DFT results

| Crystal | Space group | Case | Theory | Remark | net magnetic moment μ [Bohr magnetons per atom] | experimental value |
|---|---|---|---|---|---|---|
| WCo₄Al | F-43m | - | vdW-DF-cx | doubtful | 0.18 | - |
| FePt₂Ni | P4/mmm | (001) plane strained biaxially by +1.5%, remaining dimensions unchanged | WC | - | 1.21 | - |
| CsCrAs₂S₇ | C2 | at the lattice parameters of CsCrP₂S₇ | DFT (LDA) | - | 0.27 | - |
| Sr₃Fe₂CuO₈ | Pmmm | - | DFT-HSE06 | - | 0.61 | - |
| TiMnPt₂ | P4/mmm | - | SCAN+rVV10 | doubtful | 0.73 | - |
| AgCeCu2 | P63/mmc | - | PBEsol+SOC | - | 0.11 | - |
| FeCu₂Ga | Fm-3m | 6 GPa | v2-sregTM | - | 0.71 | - |
| Hf3FeIr2 | P4/mmm | - | PBEsol+SOC | - | 0.13 | - |
| CaMn₂Sb₂ | P-3m1 | at the lattice parameters of CaMn₂Bi₂ | DFT-r2SCAN | - | 1.98 | - |
| FeIr2 | C2/m | spins up-up-down | DFT-r2SCAN | - | 0.36 | - |
| MnRu₄Sn₃ | I4/mmm | - | DFT-PBEsol | - | 0.00 | - |
| Mn₅B₂ | C2/c | - | DFT-HSE06 | doubtful: the result may owe much to the strain of another method's geometry | 2.10 | - |
| Sr₂ZrIrO₆ | C2/m | 6 GPa | DFT-PBEsol | - | 0.06 | - |
| MnFe₂In | P4/mmm | - | HISS | doubtful: it relaxed to a cell whose proportions differ from the given one's by over 8% | 2.51 | - |
| Ti₂Co₃Al | P4/mmm | (001) biaxial strain, ε = -0.75% | DFT-PBEsol | - | 0.29 | - |
| CrPt3 | I4/mmm | spins alternating (001) planes | DFT-PBEsol | - | 0.00 | CrPt3 (Cu3Au type, Pm-3m): saturation moment per atom = 0.545 μB (0 K, ordered state) |
| cubic NbCo₂Sn | - | - | DFT (LDA) | - | 0.35 | saturation moment per atom = 0.172 μB |
| V₃NiCo₄Si₄ | Pm | - | WC | doubtful | 0.18 | - |
| Hf2VS6 | R-3 | at 3 GPa | rMGGAC | - | 0.11 | - |
| ThMn₂Si₂ | I4/mmm | parallel magnetic moments | HSEsol | - | 1.37 | - |
| Ti2FeN | R-3m | - | DFT (LDA) | - | 0.04 | - |
| Sc₄Ti₂N | I4/mmm | - | DFT-PBEsol | - | 0.45 | - |
| FePb | P6/mmm | parallel magnetic moments | AM05 | - | 1.07 | - |
| CoNi₅Ti | I4mm | - | DFT-r2SCAN | - | 0.79 | - |
| CrNi₆Sb | P4/mmm | uniaxial strain ε = -0.8% along [110] | DFT-r2SCAN | - | 0.35 | - |
| Li2ScMnSe4 | P2/m | - | DFT-HSE06 | - | 0.50 | - |
| V2TiMoS8 | Pmm2 | - | rVV10 | - | 0.09 | - |
| NbRuCoTi | F-43m | - | AM05+SOC | not the ground state | 0.38 | - |
| MgMnCu2N | P4/mmm | - | LDA+SOC | not the ground state | 0.45 | - |
| SrNiF4 | Cmcm | on the lattice of SrHgF4 | DFT-PBEsol | - | 0.33 | - |
| K3OsS4 | I4/mmm | - | DFT (LDA) | - | 0.00 | - |
| NpNi₂Ge₂ | P4/mmm | uniaxial strain ε = +1% along [001] | DFT-HSE06 | - | 0.00 | - |